Calculated properties

Pt2Al3 (P-3m1), 0.2 at.% Al-rich; PBEsol + dilute-defect thermodynamics (remark: the same calculation in r2SCAN missed its lab check on diffusion in compounds; a lower path may exist); effective diffusion activation energy, Pt vacancy mechanism, c direction, 300 °C, including vacancy formation and migration 3.51 eV; effective activation energy for diffusion along c via the Al antisite-vacancy pair at 300 °C (formation + migration) 3.62 eV; effective activation energy for diffusion along c via the Pt antisite-vacancy pair at 300 °C (formation + migration) 7.87 eV; effective activation energy for divacancy-mediated diffusion along the c axis at 300 °C (formation + migration) 4.70 eV; apparent activation energy for diffusion parallel to c by the Pt interstitial mechanism at 300 °C, formation and migration energies combined 5.35 eV
diplatinum silicide (I4/mmm), 0.2 at.% Pt-rich; PBEsol + dilute-defect thermodynamics (remark: the same calculation in r2SCAN missed its lab check on diffusion in compounds); effective diffusion activation energy, Pt vacancy mechanism, c direction, 300 °C, including vacancy formation and migration 3.78 eV; apparent activation energy for diffusion parallel to c by the Pt interstitial mechanism at 300 °C, formation and migration energies combined 2.89 eV